First-principles data

H-terminated Si(100)-(2×1) (one H per dimer atom), band of the Si-H stretch of SiH bonded to three Si (4 modes per cell) at the reacting site after the step Si-H* + MoCl5 → Si-MoCl4* + HCl, 1.2 nm² cell / PBEsol (remark: the product may have lower forms) / intensity-weighted mean harmonic frequency 2108 cm-1
hydroxylated α-cristobalite SiO$_2$(101) (single silanols, 4.9 OH/nm²), band of the bend of OH bonded to In and Si (one mode per cell) at the reacting site after the step O-H* + InMe3 → O-InMe2* + CH4, 1.6 nm² cell / r2SCAN+rVV10 (remark: such values missed their lab check in r2SCAN+rVV10; the product may have lower forms) / harmonic normal-mode frequency 1083 cm-1 / harmonic frequency of the deuterated isotopologue (D replacing H) 815 cm-1
β-Si3N4 (P63/m), C on Si's site next to C on Si's site, charge -4, C1 but nearly Cs symmetry, local vibrational mode: the 2nd highest of 5 found about its light atoms / PBEsol at r2SCAN's lattice (remark: the structure may be metastable in r2SCAN; further local modes may be missing) / mode frequency (harmonic) 1415 cm-1